Simulation summary

r²SCAN+D3(BJ)-ATM gives InSc3O6 [R-3] a mean electron effective mass of 0.56 electron masses.
LDA predicts that a nanosheet of mercury(II) bromide has a mean electron effective mass of 0.52 electron masses.
PBE gives SnSi3O8 [Immm, no. 71] ((001) biaxial strain, ε = -1%) a mean electron effective mass of 0.35 electron masses.
PBE+D3(BJ) gives ZnSnO2 [P4mm] (remark: doubtful) a mean electron effective mass of 0.32 electron masses.
PBE predicts that aluminium sulphide [R-3c, no. 167] has a mean electron effective mass of 0.46 electron masses.
PBE gives CdInGaO4 [Imma] (-2.25% biaxial strain in the (100) plane) a mean electron effective mass of 0.17 electron masses.
PBE gives Cu2MnHfS4 [I-42m] (remark: not the ground state) a mean electron effective mass of 1.64 electron masses.
PBE predicts that Ga3Al2N5 [I-4m2, no. 119] (uniaxially strained by +1% along [001]) has a mean electron effective mass of 0.21 electron masses.
WC gives HgPbSe2 [P3m1] a mean electron effective mass of 0.12 electron masses.
PBEsol predicts that BaSrHf2O6 [P4/mmm, no. 123] ((110) biaxial strain, ε = -0.8%) has a mean electron effective mass of 0.45 electron masses.
PBEsol predicts that ZrSn3C4 [P-43m, no. 215] has a mean electron effective mass of 0.39 electron masses.
LDA predicts that lead dibromide [P4_2/mnm, no. 136] (remark: doubtful) has a mean electron effective mass of 0.46 electron masses.
PBEsol gives Ba2LaNbO6 [C2/m, no. 12] ((001) biaxial strain, ε = +2%) a mean electron effective mass of 0.79 electron masses.
WC gives silicon dioxide [I-4m2, no. 119] (+1.5% biaxial strain in (100), no Poisson relaxation) a mean electron effective mass of 0.82 electron masses. As measured, SiO2 (amorphous) has an electron mass of 0.5 m_e (film, tunnelling effective mass, thermally grown thin oxide, Fowler-Nordheim tunnelling).
LAK gives Pb3SnTi2O9 [P4mm, no. 99] (remark: doubtful: it relaxed to a cell whose proportions differ from the given one's by over 8%) a mean electron effective mass of 0.56 electron masses.
r2SCAN predicts that cubic Rb2SiF6 [Fm-3m] (+0.5% uniaxial strain along [001]) has a mean electron effective mass of 0.54 electron masses.